Crystal; Space group; System; Method; Density of states within about 0.2 eV of the Fermi level [states/eV per atom]
La6In2Al; P-62m; -; HSE06 hybrid DFT; 1.002
YPt2Sn; -; (10-10) thin film, ~12 Å thick, outermost Pt replaced by Pd; DFT (PBEsol); 0.387